Computed values

When bis(ethylcyclopentadienyl)manganese adsorbed on methylated amorphous SiO<sub>2</sub> as a model for SiOCH, with 2.8 Si–CH<sub>3</sub> nm⁻² and 1.4 OH nm⁻² (cell footprint 1.45 nm²) is calculated with r2SCAN+rVV10 (remark: includes a change of spin, on which the methods differ by about 1 eV; one patch of a glass that a learned potential made; the slab may have a lower form), the shortest carbon–hydrogen distance, from the molecule to the surface is 2.19 Å and the net Bader charge on the adsorbed molecule is 0.04 e.